DFT results

compound & space group & case & functional & remark & result \\
\hline
Nb5TaAs2P4 & Cm, #8 & neutral vacant Nb site (Va_Nb) (site 3 of 5), 36 atoms per supercell, pure elements as reference & r2SCAN+D3(BJ) & - & formation energy 5.1 eV \\
GaPd2LaGe & P4/nmm, #129 & neutral vacant Pd site (Va_Pd) (5-fold site), 30 atoms per supercell, pure elements as reference & PBEsol & - & formation energy 1.9 eV \\
YPo & Fm-3m & (001) surface, 15.6 Å film & TM & - & work function 3.3 eV \\
Cu4Ni3Co & R3m, #160 & - & r2SCAN & - & volume 11 Å³ per atom \\
CoCa5O6 & C2/m, #12 & neutral vacant Ca site (Va_Ca) (site 1 of 3), 36 atoms per supercell & r2SCAN+rVV10 & - & calculated widest gap near the Fermi level 0.537 eV; calculated gap between filled and empty levels 0.000 eV \\
ZrS & P4/nmm, #129 & Pb-on-Zr substitution (Pb_Zr), 1 of 16 replaced & OFR2 & - & substitution energy 3.2 eV \\
(010)-oriented Li3Cs2Br5 surface & C2/m, #12 & 8.7 Å slab & HSE06 & - & mean distance to the nearest neighbour 2.709 Å; distance between the film's outermost nuclei 7.784 Å; shortest distance between two atoms 2.399 Å \\
NiI3 & R-3, #148 & - & r2SCAN+rVV10 & - & spin polarisation near the Fermi level 86.19 %; largest spin moment on one atom 0.987 μB \\
Ta4Hf3C7 & C2/m, #12 & neutral vacant Ta site (Va_Ta) (site 2 of 2), 42 atoms per supercell, pure elements as reference & r2SCAN+SOC & doubtful: it includes the strain energy of another functional's geometry & formation energy 4.2 eV \\
Al2AuTi & P4/mmm, #123 & neutral vacant Al site (Va_Al), 32 atoms per supercell & v2-sregTM & - & density of states within about 0.4 eV of the Fermi level 0.538 states/eV per atom \\
Mo4TaSi3 & C2/c, #15 & - & r2SCAN & - & density of states within about 0.4 eV of the Fermi level 0.594 states/eV per atom \\
AuCu2Zn & Pmmm & (110) surface, 4.4 Å film & r2SCAN & - & mean distance to the nearest neighbour 2.598 Å; distance between the film's outermost nuclei 2.415 Å; shortest distance between two atoms 2.566 Å \\
CoZrSi & Pnma, #62 & Hf-on-Zr substitution (Hf_Zr), 1 of 8 replaced & r2SCAN & - & lattice constant a 6.443 Å; lattice constant b 3.840 Å; lattice constant c 7.070 Å; mean distance from the doped site to its 16 nearest neighbours 2.979 Å; change in volume per atom -0.370 % \\
(110)-oriented ZnCoRhMn surface & F-43m, #216 & 8.2 Å slab & HSE06 & doubtful: it includes the strain energy of another functional's geometry & surface energy 1.3 J/m² \\
SnNi2Nb & Fm-3m, #225 & In-on-Sn substitution (In_Sn), 1 of 8 replaced & r2SCAN+rVV10 & - & density of states within about 0.4 eV of the Fermi level 0.554 states/eV per atom \\
(110)-oriented Rh4MnHf5 surface & P4/mmm, #123 & 6.8 Å slab & r2SCAN & - & magnetic moment 0.3 μB per atom \\
RhPd & P-3m1 & - & r2SCAN & - & density of states within about 0.2 eV of the Fermi level 1.858 states/eV per atom; mean Fermi velocity 2.708 10⁵ m/s \\
ZnCaAsCl & - & Se-on-Cl substitution (Se_Cl) in a sheet, 1 of 8 replaced & r2SCAN & doubtful & work function 5.2 eV \\
(001)-oriented BaTeO4 surface & P21/c, #14 & 20.3 Å slab & HSE06 & - & surface energy 0.5 J/m² \\
B2 RuV & - & Ge-on-vanadium substitution (Ge_V), doped with 25% germanium & mBEEF & - & spin polarisation near the Fermi level 71.61 %; net spin moment of the cell 2.764 μB; largest spin moment on one atom 1.151 μB \\
GeBiTe3 & P21/m, #11 & - & r2SCAN+rVV10 & - & formation energy -0.1 eV per atom \\
Al6AsSb5 & Pmm2 & neutral Sb vacancy (site 2 of 3), 48-atom cell & HSE06 & - & calculated widest gap near the Fermi level 0.715 eV; calculated gap between filled and empty levels 0.000 eV \\
(11-20)-oriented Ag2LaCa2Ge2 surface & R-3m, #166 & 6.8 Å slab & PBEsol & - & density of states within about 0.2 eV of the Fermi level 0.572 states/eV per atom \\
Mo3Ti5 & Pmm2, #25 & - & HSE06 & - & formation energy 0.0 eV per atom \\